We ran r²SCAN+rVV10 on the ligand transfer F* + Hhfac → hfac* + HF, which hands hfac to a top Mg atom (originally bonded to 5 F) on MgF2(110) (1.58 nm^2 surface supercell) (remark: the saddle covers only part of the step) and found that its O-Mg separation at the saddle point (bond formed in the reaction) is 2.35 Å, its H-F separation at the saddle point (bond formed in the reaction) is 1.51 Å, its H-O separation at the saddle point (bond broken in the reaction) is 1.02 Å, its F-Mg distance at the transition state, a bond that the reaction breaks, shorter of two is 1.98 Å, its F-Mg interatomic distance at the saddle point, longer of two bonds the reaction breaks is 1.99 Å and its ω_imag at the TS, lower bound on its absolute value is 35 cm-1.